Relaxed structures from a DFT study of Al(N(CH3)2)F adsorbed on Al-terminated NiAl(100)

They can include metastable forms and reference structures, such as a clean host or a free molecule. Learned potentials proposed many of the starting structures, and made any amorphous part.

A slab (Al49C2FH6NNi36), relaxed in rev-vdW-DF2 with the first 48 atoms held:
95
Lattice="10.3862 0 0 -3.9947 9.5872 0 0 0 27.5" pbc="T T F"
Al 1.997 0.4 6
Al 5.992 1.198 6
Al -0.399 1.997 6
Al 3.595 2.796 6
Al 7.59 3.595 6
Al 1.198 4.394 6
Al 5.193 5.193 6
Al -1.198 5.992 6
Al 2.796 6.791 6
Al 6.791 7.59 6
Al 0.399 8.389 6
Al 4.394 9.188 6
Ni 0 0 7.44
Ni 3.995 0.799 7.44
Ni 7.989 1.598 7.44
Ni 1.598 2.397 7.44
Ni 5.593 3.196 7.44
Ni -0.799 3.995 7.44
Ni 3.196 4.794 7.44
Ni 7.19 5.593 7.44
Ni 0.799 6.392 7.44
Ni 4.794 7.19 7.44
Ni -1.598 7.989 7.44
Ni 2.397 8.788 7.44
Al 1.997 0.4 8.881
Al 5.992 1.198 8.881
Al -0.399 1.997 8.881
Al 3.595 2.796 8.881
Al 7.59 3.595 8.881
Al 1.198 4.394 8.881
Al 5.193 5.193 8.881
Al -1.198 5.992 8.881
Al 2.796 6.791 8.881
Al 6.791 7.59 8.881
Al 0.399 8.389 8.881
Al 4.394 9.188 8.881
Ni 0 0 10.321
Ni 3.995 0.799 10.321
Ni 7.989 1.598 10.321
Ni 1.598 2.397 10.321
Ni 5.593 3.196 10.321
Ni -0.799 3.995 10.321
Ni 3.196 4.794 10.321
Ni 7.19 5.593 10.321
Ni 0.799 6.392 10.321
Ni 4.794 7.19 10.321
Ni -1.598 7.989 10.321
Ni 2.397 8.788 10.321
Al -0.394 2.009 11.748
Al 1.992 0.418 11.77
Al 5.978 1.171 11.767
Al 3.594 2.796 11.79
Al 7.587 3.61 11.754
Al 1.221 4.383 11.776
Al 5.195 5.194 11.792
Al -1.194 6 11.756
Al 2.831 6.789 11.771
Al 6.764 7.586 11.782
Al 0.402 8.402 11.778
Al 4.376 9.167 11.766
Ni 0.853 6.4 13.124
Ni 10.348 0.045 13.18
Ni 7.98 1.604 13.174
Ni 5.641 3.149 13.211
Ni -0.793 4.018 13.165
Ni -1.607 7.982 13.185
Ni 3.96 0.766 13.297
Ni 1.581 2.418 13.302
Ni 3.169 4.822 13.33
Ni 7.243 5.616 13.296
Ni 2.375 8.726 13.318
Ni 4.764 7.17 13.353
Al 1.938 0.38 14.612
Al 5.996 1.173 14.59
Al -0.44 2.022 14.608
Al 3.618 2.797 14.6
Al 7.633 3.581 14.604
Al 5.244 5.131 14.586
Al -1.137 6.004 14.638
Al 6.796 7.64 14.62
Al 4.403 9.238 14.573
Al 1.11 4.405 14.701
Al 0.318 8.346 14.7
Al 2.798 6.783 14.76
Al 0.576 6.354 16.645
N 2.528 6.737 16.727
H 3.064 4.686 16.998
H 2.258 8.839 16.992
C 3.237 5.662 17.471
H 4.324 5.859 17.493
C 2.783 7.999 17.469
H 3.865 8.223 17.492
F 0.143 6.262 18.27
H 2.868 5.621 18.509
H 2.423 7.903 18.507

A slab (Al49C2FH6NNi36), relaxed in rev-vdW-DF2 with the first 48 atoms held:
95
Lattice="10.3862 0 0 -3.9947 9.5872 0 0 0 27.5" pbc="T T F"
Al 1.997 0.4 6
Al 5.992 1.198 6
Al -0.399 1.997 6
Al 3.595 2.796 6
Al 7.59 3.595 6
Al 1.198 4.394 6
Al 5.193 5.193 6
Al -1.198 5.992 6
Al 2.796 6.791 6
Al 6.791 7.59 6
Al 0.399 8.389 6
Al 4.394 9.188 6
Ni 0 0 7.44
Ni 3.995 0.799 7.44
Ni 7.989 1.598 7.44
Ni 1.598 2.397 7.44
Ni 5.593 3.196 7.44
Ni -0.799 3.995 7.44
Ni 3.196 4.794 7.44
Ni 7.19 5.593 7.44
Ni 0.799 6.392 7.44
Ni 4.794 7.19 7.44
Ni -1.598 7.989 7.44
Ni 2.397 8.788 7.44
Al 1.997 0.4 8.881
Al 5.992 1.198 8.881
Al -0.399 1.997 8.881
Al 3.595 2.796 8.881
Al 7.59 3.595 8.881
Al 1.198 4.394 8.881
Al 5.193 5.193 8.881
Al -1.198 5.992 8.881
Al 2.796 6.791 8.881
Al 6.791 7.59 8.881
Al 0.399 8.389 8.881
Al 4.394 9.188 8.881
Ni 0 0 10.321
Ni 3.995 0.799 10.321
Ni 7.989 1.598 10.321
Ni 1.598 2.397 10.321
Ni 5.593 3.196 10.321
Ni -0.799 3.995 10.321
Ni 3.196 4.794 10.321
Ni 7.19 5.593 10.321
Ni 0.799 6.392 10.321
Ni 4.794 7.19 10.321
Ni -1.598 7.989 10.321
Ni 2.397 8.788 10.321
Al 6.009 1.208 11.742
Al 0.397 8.367 11.742
Al 1.983 0.428 11.771
Al -0.388 2.007 11.788
Al 3.57 2.806 11.769
Al 7.617 3.595 11.79
Al 1.192 4.389 11.803
Al 5.175 5.187 11.762
Al -1.188 5.972 11.796
Al 2.788 6.771 11.755
Al 6.791 7.595 11.756
Al 4.406 9.198 11.753
Ni 4.034 0.781 13.149
Ni 2.386 8.796 13.147
Ni 5.582 3.187 13.18
Ni 7.178 5.585 13.197
Ni 4.794 7.19 13.165
Ni -1.603 8.017 13.169
Ni 7.999 1.603 13.259
Ni 3.184 4.79 13.321
Ni 0.802 6.377 13.289
Ni 6.392 9.562 13.294
Ni 1.581 2.445 13.373
Ni -0.772 3.978 13.407
Al 2.058 0.38 14.589
Al 5.996 1.173 14.592
Al -0.415 1.896 14.631
Al 3.658 2.743 14.587
Al 5.194 5.216 14.618
Al 2.828 6.857 14.567
Al 6.779 7.567 14.621
Al 0.406 8.41 14.569
Al 4.35 9.142 14.582
Al 7.45 3.605 14.685
Al -1.27 6.107 14.667
Al 1.263 4.467 14.759
F -0.571 2.202 16.431
Al -0.996 4.074 16.361
N 0.931 4.436 16.76
H 1.673 2.444 17.032
H 0.5 6.513 17
H 2.18 6.048 17.404
C 1.717 3.426 17.514
C 1.122 5.731 17.456
H 2.775 3.741 17.57
H 1.331 3.332 18.544
H 0.841 5.635 18.52

A slab (Al49C2FH6NNi36), relaxed in rev-vdW-DF2 with the first 48 atoms held:
95
Lattice="10.3862 0 0 -3.9947 9.5872 0 0 0 27.5" pbc="T T F"
Al 1.997 0.4 6
Al 5.992 1.198 6
Al -0.399 1.997 6
Al 3.595 2.796 6
Al 7.59 3.595 6
Al 1.198 4.394 6
Al 5.193 5.193 6
Al -1.198 5.992 6
Al 2.796 6.791 6
Al 6.791 7.59 6
Al 0.399 8.389 6
Al 4.394 9.188 6
Ni 0 0 7.44
Ni 3.995 0.799 7.44
Ni 7.989 1.598 7.44
Ni 1.598 2.397 7.44
Ni 5.593 3.196 7.44
Ni -0.799 3.995 7.44
Ni 3.196 4.794 7.44
Ni 7.19 5.593 7.44
Ni 0.799 6.392 7.44
Ni 4.794 7.19 7.44
Ni -1.598 7.989 7.44
Ni 2.397 8.788 7.44
Al 1.997 0.4 8.881
Al 5.992 1.198 8.881
Al -0.399 1.997 8.881
Al 3.595 2.796 8.881
Al 7.59 3.595 8.881
Al 1.198 4.394 8.881
Al 5.193 5.193 8.881
Al -1.198 5.992 8.881
Al 2.796 6.791 8.881
Al 6.791 7.59 8.881
Al 0.399 8.389 8.881
Al 4.394 9.188 8.881
Ni 0 0 10.321
Ni 3.995 0.799 10.321
Ni 7.989 1.598 10.321
Ni 1.598 2.397 10.321
Ni 5.593 3.196 10.321
Ni -0.799 3.995 10.321
Ni 3.196 4.794 10.321
Ni 7.19 5.593 10.321
Ni 0.799 6.392 10.321
Ni 4.794 7.19 10.321
Ni -1.598 7.989 10.321
Ni 2.397 8.788 10.321
Al 2.009 0.401 11.768
Al 5.985 1.205 11.785
Al -0.412 2.027 11.755
Al 3.584 2.777 11.774
Al 7.583 3.608 11.797
Al 1.193 4.371 11.77
Al 5.209 5.199 11.769
Al -1.193 5.965 11.778
Al 2.81 6.793 11.755
Al 6.8 7.59 11.762
Al 0.412 8.385 11.766
Al 4.369 9.202 11.769
Ni 10.358 0.043 13.119
Ni 3.208 4.78 13.196
Ni 0.851 6.363 13.189
Ni 4.829 7.227 13.186
Ni -1.591 7.962 13.184
Ni 3.989 0.756 13.29
Ni 7.999 1.597 13.285
Ni 1.567 2.348 13.295
Ni 5.536 3.226 13.254
Ni -0.802 3.981 13.334
Ni 7.201 5.658 13.323
Ni 2.392 8.782 13.27
Al 1.988 0.307 14.636
Al 5.99 1.216 14.615
Al -0.415 1.991 14.636
Al 3.558 2.778 14.619
Al 7.535 3.613 14.614
Al 1.239 4.404 14.602
Al 5.168 5.246 14.617
Al -1.146 6.011 14.635
Al 2.83 6.768 14.599
Al 0.404 8.328 14.617
Al 6.792 7.679 14.684
Al 4.363 9.132 14.691
F -0.291 1.647 16.442
Al 6.144 9.369 16.671
H 6.434 7.082 18.252
N 6.316 9.181 18.446
H -0.137 1.639 18.958
C 6.461 7.862 19.032
C -0.028 0.655 19.433
H -2.964 7.759 19.574
H 5.649 7.643 19.754
H 0.931 0.649 19.988
H 9.548 0.547 20.182
